DFT results

[r2SCAN + SOC] PtRhNi (#8): magnetocrystalline anisotropy constant = 2.88 MJ/m³, MAE = 0.36 meV per magnetic atom, anisotropy field = 12 T
[r2SCAN + SOC] Mo2MnCaO8 (#119): magnetocrystalline anisotropy constant = -0.0019 MJ/m³, MAE = -0.0020 meV per magnetic atom
[r2SCAN + SOC] AgPd5Ni4 (#123): magnetocrystalline anisotropy constant = -0.40 MJ/m³, MAE = -0.084 meV per magnetic atom
[r2SCAN + SOC] VNi2Ru (P4/mmm): magnetocrystalline anisotropy constant = -0.029 MJ/m³, MAE = -0.0021 meV per magnetic atom
[r2SCAN + SOC] ZrMnPt6 (P4/mmm): magnetocrystalline anisotropy constant = -1.88 MJ/m³, MAE = -1.5 meV per magnetic atom
[r2SCAN + SOC] CoCrB (#69): magnetocrystalline anisotropy constant = 0.28 MJ/m³, MAE = 0.024 meV per magnetic atom, anisotropy field = 1.7 T, hardness parameter κ = 1.38, theoretical (BH)_max = 37 kJ/m³
[r2SCAN + SOC] Fe2Ag2Sr3O5Se2 (#139): magnetocrystalline anisotropy constant = -0.25 MJ/m³, MAE = -0.17 meV per magnetic atom
[r2SCAN + SOC] Ga3Co2Zr (#191): magnetocrystalline anisotropy constant = -0.51 MJ/m³, MAE = -0.14 meV per magnetic atom
[r2SCAN + SOC] NiIr2Pt (Pmm2): magnetocrystalline anisotropy constant = 0.97 MJ/m³, MAE = 0.33 meV per magnetic atom
[r2SCAN + SOC] Co5Ga3 (Cmmm): magnetocrystalline anisotropy constant = 0.021 MJ/m³, MAE = 0.0024 meV per magnetic atom
[r2SCAN + SOC] Fe3Ti3Ge2Si (#189): magnetocrystalline anisotropy constant = 0.11 MJ/m³, MAE = 0.029 meV per magnetic atom
[r2SCAN + SOC] Ga2Co4Fe2C (#139): magnetocrystalline anisotropy constant = 0.26 MJ/m³, MAE = 0.027 meV per magnetic atom
[r2SCAN + SOC] AlNi6Mn (#123): magnetocrystalline anisotropy constant = -0.13 MJ/m³, MAE = -0.012 meV per magnetic atom
[r2SCAN + SOC] CoMn3As2 (#115): magnetocrystalline anisotropy constant = -0.19 MJ/m³, MAE = -0.027 meV per magnetic atom
[r2SCAN + SOC] MnSrBr4 (#66): magnetocrystalline anisotropy constant = 0.014 MJ/m³, MAE = 0.018 meV per magnetic atom
[r2SCAN + SOC] Al3Ni4Mn (#166): magnetocrystalline anisotropy constant = -0.23 MJ/m³, MAE = -0.14 meV per magnetic atom